| Formula | Space group | Case | Method | Remark | Result |
|---|---|---|---|---|---|
| bare Co(0001) surface | - | surface Co atom (bonded to 9 Co, and to 2 C of the adsorbate; 0.1 Å above the adsorbate-free surface's top heavy atom; one of 2 alike) beside intact adsorbed PhSH, at a coverage of 1.19/nm² | RPBE ΔSCF on r2SCAN+rVV10 geometries | its lab check passed, but had no case like this; at best metastable, as a reacted form is lower; about the mean of a spin-split line | Co 2p3/2 CLS relative to the substrate component -0.11 eV |
| diamond cubic Si | Fd-3m | interstitial Ru, neutral, 2 unpaired electrons | HSE | from a small supercell, whose images affect the defect strongly | onsite force constant Φ<sub>ii</sub> of the ruthenium atom along any direction 7.0 eV/Å² |
| amorphous Ga-Zn oxide (Ga:Zn = 1:5) | - | O atom (neighbours Zn at 1.87 Å (which has 4 O), Zn at 1.89 Å (4 O), Zn at 1.90 Å (4 O)), defect-free, quenched sample 3, 1 eV broadening, energy scale calibrated to ZnO's measured peak | r2SCAN with a full core hole | not checked against measurements; a learned potential made the glass | O K-edge σ<sub>abs</sub> at peak 1 of 3 1.08 Mb; σ<sub>peak</sub> (O K-edge, 2nd of 3 peaks) 0.45 Mb; O K-edge XAS peak height (absolute cross section, 3rd of 3 peaks) 0.48 Mb |
| (0001) surface of β-Si<sub>3</sub>N<sub>4</sub> with NH<sub>2</sub> and NH coverages of 6.0 and 6.0 nm⁻² | - | surface N atom (bonded to 2 H and Si, and to Ni of the adsorbate; 0.1 Å below the adsorbate-free surface's top heavy atom; one of 2 alike) beside the adsorbed product of the step N-H* + NiCp2 → N-Ni(C5H5)* + CpH, at a coverage of 0.67/nm² | r2SCAN+rVV10 | the product may have lower forms | shortest N-H bond distance 1.02 Å; longest N–H bond length 1.03 Å; bond distance R(N–Si) 1.78 Å; d(N–Ni_ads) 1.88 Å |